DFT results

orthorhombic ordered Sn0.5Ge0.5 in Imm2 was studied in DFT-r2SCAN, where its lattice constant a equals 4.323 Å, its lattice constant b equals 14.22 Å, its lattice constant c equals 7.496 Å, its density equals 5.518 g/cm³ and its mean distance to the nearest neighbour equals 2.571 Å.

Al5N2P2As in R3m was studied in DFT-r2SCAN, where its lattice constant a equals 3.586 Å, its lattice constant c equals 44.64 Å, its density equals 3.004 g/cm³ and its mean distance to the nearest neighbour equals 2.115 Å.

Within DFT-HSE06, Pb4Se2STe in Cm (+1% uniaxial strain along [001]) is found to have a lattice constant a of 14.52 Å, a lattice constant b of 4.377 Å, a lattice constant c of 7.676 Å, a density of 7.935 g/cm³, a mean distance to the nearest neighbour of 3.041 Å and a shortest distance from S to its first shell of neighbours of 2.954 Å.

rhombohedral Au3Na2KSbP in R3m ((0001) in-plane biaxial strain of +0.8%) was studied in DFT-r2SCAN, where its lattice constant a equals 5.931 Å, its lattice constant c equals 19.88 Å, its density equals 6.817 g/cm³, its mean distance to the nearest neighbour equals 2.751 Å, its shortest distance from Sb to its first shell of neighbours equals 2.706 Å and its longest distance from Sb to its first shell of neighbours equals 2.706 Å.

Within DFT-r2SCAN, kesterite Cu2ZnSnSe4 in I-4 (at 3 GPa) is found to have a lattice constant a of 5.619 Å, a lattice constant c of 11.23 Å, a density of 5.875 g/cm³, a mean distance to the nearest neighbour of 2.405 Å, a shortest distance from Sn to its first shell of neighbours of 2.557 Å and a longest distance from Sn to its first shell of neighbours of 2.557 Å. In experiments on Cu2ZnSnSe4 (tetragonal, I-4) at ambient pressure, a = 5.694 Å and the density is 5.68 g/cm³ (experimental).

monoclinic W2NbS4Te2 in Cm (4.5 GPa) was studied in r²SCAN+D3(BJ), where its lattice constant a equals 15.53 Å, its lattice constant b equals 3.311 Å, its lattice constant c equals 7.176 Å, its density equals 8.098 g/cm³, its mean distance to the nearest neighbour equals 2.467 Å and its shortest distance from Te to its first shell of neighbours equals 2.678 Å.

Within r²SCAN+D3(BJ), monoclinic Sn2TiSe6 in C2/m (-3.6% [010] uniaxial strain) is found to have a lattice constant a of 14.11 Å, a lattice constant b of 3.602 Å, a lattice constant c of 9.092 Å, a density of 5.660 g/cm³, a mean distance to the nearest neighbour of 2.617 Å and a shortest distance from Se to its first shell of neighbours of 2.569 Å.

tetragonal AgMnSc2C in P4/mmm (+0.5% [001] uniaxial strain) was studied in DFT-r2SCAN, where its lattice constant a equals 4.566 Å, its lattice constant c equals 3.915 Å, its density equals 5.385 g/cm³, its mean distance to the nearest neighbour equals 2.298 Å, its shortest distance from Mn to its first shell of neighbours equals 1.958 Å and its longest distance from Mn to its first shell of neighbours equals 1.958 Å.

orthorhombic Fe5Ge in Cmmm was studied in DFT-r2SCAN, where its lattice constant a equals 3.951 Å, its lattice constant b equals 11.75 Å, its lattice constant c equals 3.133 Å, its density equals 8.036 g/cm³ and its mean distance to the nearest neighbour equals 2.496 Å.

Within DFT-r2SCAN, tetragonal KF2 in I4/mmm is found to have a lattice constant a of 3.638 Å, a lattice constant c of 7.372 Å, a density of 2.624 g/cm³, a mean distance to the nearest neighbour of 2.209 Å and a mean distance from K to its 10 nearest neighbours of 2.743 Å.

Within DFT-r2SCAN, monoclinic Al3InP2As2 in Cm is found to have a lattice constant a of 13.30 Å, a lattice constant b of 4.016 Å, a lattice constant c of 6.963 Å, a density of 3.694 g/cm³, a mean distance to the nearest neighbour of 2.411 Å and a β of the conventional cell of 100.0 °.

Within DFT-r2SCAN, cubic IrKCs2H6 in Fm-3m is found to have a lattice constant a of 8.841 Å, a density of 4.837 g/cm³ and a mean distance to the nearest neighbour of 2.088 Å.